Calculated properties

Compound & Symmetry & Functional & Result \\
\hline
Ba4CaPa3O12 & Im-3m & r2SCAN & total magnetic moment per atom 0.02 μB/atom \\
C40H28N2NiO6 & P-1, No. 2 & r2SCAN+rVV10 shifted to the HSE06 gap & long-wavelength index of refraction 1.96; high-frequency dielectric constant 3.84; index of refraction at 589 nm 2.22; long-wavelength birefringence 0.558; optical birefringence at 589 nm 1.056; direct absorption edge (α = 1 μm⁻¹) 2.20 eV \\
AgMgIn2Te4 & Fmm2, No. 42 & r2SCAN+rVV10 & electric field gradient V_zz at In 1.51 ×10²¹ V/m²; EFG asymmetry parameter η at the In site 0.94; magnitude of the In quadrupole coupling constant 28.2 MHz; highest In NQR frequency 4.34 MHz \\
Ra2LuBiO6 & Fm-3m, No. 225 & r2SCAN & cell volume per atom 16.0 Å³ per atom \\
Li2TiSiO5 & P4/nmm & r2SCAN & mean Bader effective charge Q_B of Li 0.91 e; mean Bader effective charge Q_B of Ti 2.30 e; mean Bader effective charge Q_B of Si 3.32 e; mean Bader effective charge Q_B of O -1.49 e \\
Mg4MnSe5 & I-4, No. 82 & r2SCAN+rVV10 & total magnetic moment per atom 0.00 μB/atom \\
VF3·2H2O & P21/c, No. 14 & r2SCAN+U+rVV10 shifted to the HSE06 gap & long-wavelength index of refraction 1.51; high-frequency dielectric constant 2.28; index of refraction at 589 nm 1.52; long-wavelength birefringence 0.048; optical birefringence at 589 nm 0.048; constringence 65 \\
MnIn2TiO6 & R3, No. 146 & r2SCAN+U shifted to the HSE06 gap & long-wavelength index of refraction 2.14; high-frequency dielectric constant 4.59; index of refraction at 589 nm 2.23; long-wavelength birefringence 0.069; optical birefringence at 589 nm 0.079; direct absorption edge (α = 1 μm⁻¹) 2.96 eV \\